At the DD-PBE0 on HSE06 geometries level, Zr on Y's site next to a vacancy of Y in cubic Y2O3 in Ia-3 (charge -1, spin 1/2, on the Y site with 6 O at a mean 2.28 Å and the Y site with 6 O at a mean 2.28 Å, about C1 symmetry, nucleus: Y with 6 O at 2.20 to 2.37 Å, 2.28 Å from the atom with the most spin) (remark: this charge is never the stable one; the isotropic part lacks core polarization) shows an A_iso(⁸⁹Y) of 7.66 MHz and an anisotropic ⁸⁹Y hyperfine parameter b (A∥ = a + 2b) of -0.17 MHz.
According to PBEsol on rescaled r²SCAN geometries, I trapped at a vacancy of Al in NiAl in Pm-3m (I next to 8 Ni and 6 Al) (remark: not checked against measurements; the lowest interstitial has a host atom off its site, which may take a high barrier to reach; the small cell strains the interstitial, raising its energy; the lone vacancy reconstructs, with one Ni atom moved from its own site to a site of Al) has a binding energy of interstitial iodine to the vacancy excluding ZPE (positive for attraction) of 6.75 eV and an I–vacancy binding energy (relative to interstitial I, positive for attraction, with r2SCAN ZPE correction) of 6.75 eV.
At the PBEsol level, an ordered alloy formed by replacing 1 out of every 8 N atoms with Cl in titanium mononitride in Fm-3m, no. 225 (neutral Ti8N7Cl cell of symmetry Fm-3m, in tension along [100], other stresses relaxed) (remark: not checked against measurements; earlier instabilities weren't tested; the pure host has one before its peak) shows an ideal tensile strength (first maximum of the true stress) of 27.7 GPa, a critical engineering strain εc at peak tensile stress of 15 % and a relative change in ideal tensile strength (ITS) compared with the undoped material of -16.6 %.
According to r2SCAN, interstitial Hf in amorphous Ru37Ta37N26 (relaxed from the largest voids, mean over sites) (remark: a learned potential made the glass) has a net Bader charge on Hf in the relaxed resting position of 1.96 e, an atoms-in-molecules (AIM) volume of Hf at its stable site of 11.4 Å³, a magnetic moment of Hf at rest (not at a saddle point) of 0 Bohr magnetons and a nearest-neighbor distance of Hf in the relaxed structure of 2.08 angstrom.
According to BEEF-vdW on rev-vdW-DF2 geometries, an ordered monolayer of the alcohol C10H5F17O (R-OH → RO* + ½ H2, R = 1H,1H,2H,2H-perfluorodecyl) on Rh(111) (clean surface) (remark: not checked against measurements; a small difference, which magnifies errors) has a differential reaction energy per molecule from 2.30 to 2.68 molecules/nm² (negative = favorable) of -2.0 eV and a differential reaction energy per molecule from 2.68 to 3.22 molecules/nm² (negative = favorable) of -0.5 eV.
At the PBEsol level, the band of the O-H stretch of hydrogen-bonded OH bonded to In and Zr (one mode per cell) at the reacting site before the step O-ZrCl3* + H2O → O-ZrCl2(OH)* + HCl (earlier: ZrCl4 binds at O-H and loses Cl as HCl) on amorphous InGaZnO4 with a surface OH density of 6.9 nm⁻² (1.2 nm² cell) (remark: not checked against measurements; one small patch, and a learned potential made the glass; other bonds also changed, which the equation doesn't show; rough, from few k-points) shows an infrared band strength per cell, summed over the two in-plane axes of 1700 km/mol.
At the B3LYP-D4/C-PCM level, the second transition state in the aqueous oxidation of the Si-C bond of Si(OH)F2-CH2SiH3 (a cluster model of SiC or SiCO) by HO2⁻ (3 further explicit waters, etchant at 1 mol/L, multistep oxidation; at this point: C-O forms, Si-C breaks and O-O breaks) shows a silicon–carbon separation along the bond to the leaving group of 2.116 angstrom and a magnitude of the imaginary wavenumber of 530 1/cm.
At the HSE06 level, Ga on Si's site next to Sn on Si's site in alpha-quartz SiO2 in P3221 (in its lowest form at each charge) (remark: the pair may not be bound; not checked against measurements) shows a lowest diagonal component of the elastic dipole tensor in its principal axes, for charge state -1 and a Fermi level at the valence band edge (positive if it swells the crystal) of 0.4 eV, a second-largest principal value of the elastic dipole tensor Pij at q = -1 with the Fermi level at the valence band edge (positive sign for expansion) of 3.7 eV and an elastic dipole tensor, max. principal value (q = -1, EF at VBM, > 0 for expansion) of 8.9 eV.
At the r²SCAN + one-dimensional multiphonon theory with HSE06 coupling level, Mo incorporated on the Ti sublattice in rutile titania in P42/mnm, no. 136 (net spin 2 μB at charge 0 and 3 μB at charge -1, in a metastable form at charge 0) (remark: the carrier changes its orbital on the way; depends on the cell's size; the host also self-traps holes; from an extrapolated curve; other routes probably dominate; such values missed their lab check badly, and real capture can be far faster) shows a hole capture cross section by direct multiphonon emission at room temperature for the defect in charge state -1 of 2.2e-22 cm².
At the HSE06 level, a defect pair of Sr incorporated on the Hf sublattice and W incorporated on the Hf sublattice in monoclinic hafnium dioxide (charge -2, spin 1, about C1 symmetry, nucleus: Hf with 7 O at 2.04 to 2.24 Å, 3.53 Å from the atom with the most spin) shows a net unpaired spin inside the atomic Voronoi polyhedron of 0.003 electrons and a Nd↑ − Nd↓ in the atom's PAW sphere of 0.003 electrons.
According to r²SCAN molecular dynamics, one impact of a neutral 25 eV Kr atom on monolayer MoS2 (incident along the normal, on a line that passes 1.44 Å from S at the top and 1.89 Å from S at the top, slab at 0 K, depths below the host's highest atom, negative above it) (remark: one trajectory, not a mean) has an increase in potential energy at t = 1.3 fs of -0.03 eV, an increase in potential energy at t = 9.8 fs of 0.10 eV, an increase in potential energy at t = 18.5 fs of 0.97 eV, an increase in potential energy at t = 27.4 fs of 4.17 eV, an increase in potential energy at t = 37.6 fs of 9.88 eV and an increase in potential energy at t = 54.3 fs of 16.15 eV.
At the rev-vdW-DF2 level, Ir_Si in NbSi2(10-12) (Si-terminated, top-plane site) (Ir relaxes off the site) (remark: this method missed its lab check on pure metals) shows an energy to replace one silicon atom with iridium using the elemental solids as reservoirs of 1.49 eV and a segregation energy relative to the equivalent site 4.1 Å below the surface (negative if this site is favored) of 0.04 eV.